Computed values

| Crystal | Space group | System | observed | Method | Remark | Result |
|---|---|---|---|---|---|---|
| ZnSiO3 | Ibam | +0.75% uniaxial strain along [100] | unstrained ZnSiO3 (ilmenite, R-3): density 5.253 g/cm³ (X-ray density, powder X-ray diffraction) | DFT (PBEsol) | - | lattice parameter a 9.424 Å; unit-cell parameter b 10.85 Å; lattice parameter c 5.486 Å; crystal density 3.351 g/cm³; average nearest-neighbour interatomic distance 1.689 Å; minimum distance from Si to its nearest neighbors 1.626 Å |
| ordered PbS$_{0.5}$Se$_{0.5}$ | - | 2D sheet | - | DFT (PBE) | - | mean 2D Young's modulus 33.66 N/m |
| Nb3CN2 | P-3m1 | +2.4% biaxial strain in the (0001) plane, other dimensions held | - | DFT (PBE) | - | DOS within ~0.2 eV of E$_F$ 0.494 states/eV per atom |
| orthorhombic ordered Sn$_{0.5}$Ge$_{0.5}$O | #36 | - | - | rev-vdW-DF2 | - | volume per atom 16.5 Å^3/atom |
| monoclinic Y$_6$AlGaN$_8$ | #12 | on the lattice of Y6ScGaN8 | - | DFT-LDA | - | computed bandgap energy 0.55 eV |
| trigonal Si$_6$GeC$_5$ | #157 | -2% biaxial strain in the (0001) plane | - | DFT (PBE) | - | electron effective mass m* 0.35 m_e |
| tetragonal Rb$_2$Sn$_2$H$_5$Br | #123 | at 1 GPa | - | DFT (r2SCAN) | doubtful | DOS within ~0.2 eV of E$_F$ 0.060 states/eV per atom |
| rhombohedral AsSbSeTe$_2$ | #160 | - | - | PBE+D3(BJ) | - | min. optical phonon freq. at Γ (imag. as negative) 51.53 cm-1 |
| monoclinic Sc$_4$O$_3$S$_3$ | #10 | - | - | SevenNet-0 (machine-learned potential) | - | volume per atom 15.8 Å^3/atom |
| rhombohedral LuAlO$_3$ | #160 | - | - | DFT (PBEsol) | - | computed bandgap energy 3.45 eV |
| FeCo9 | Amm2 | -1% uniaxial strain along [010] | - | DFT (PBE) | - | DOS within ~0.2 eV of E$_F$ 0.933 states/eV per atom; near-E$_F$ spin polarization -65.65 %; maximum site-projected spin moment 2.498 Bohr magnetons; total energy per atom referenced to zero strain 0.870 meV atom⁻¹; stress along the uniaxial loading direction (positive for tension) -2.576 GPa |
| trigonal ordered Na$_{0.5}$Li$_{0.5}$S | #156 | +1.5% biaxial strain in the (0001) plane | - | PBEsol+D3 | doubtful | orientationally averaged effective hole mass (harmonic average) 1.289 m_e |
| trigonal barium hafnium zirconium telluride Ba₂HfZrTe₆ | P3̄m1, no. 164 | - | - | PET-MAD-S 1.6 (machine-learned potential) | - | min. optical phonon freq. at Γ (imag. as negative) -46.79 cm-1 |
| orthorhombic Mg$_3$Cd$_2$Zn$_3$S$_8$ | #35 | on the lattice of Mg3Cd2Zn3Se8 | - | PBE+D3(BJ) | - | computed E$_g$ (direct) 1.655 eV |
| TaRuCo2 | P4/mmm | +5.4% shear strain between [110] and [001] | - | DFT (r2SCAN) | - | computed bandgap energy 0.00 eV |
| monoclinic WMo$_2$S$_6$ | #8 | +3% biaxial strain in the (001) plane | - | PBE+D3(BJ) | - | volume per atom 18.0 Å^3/atom |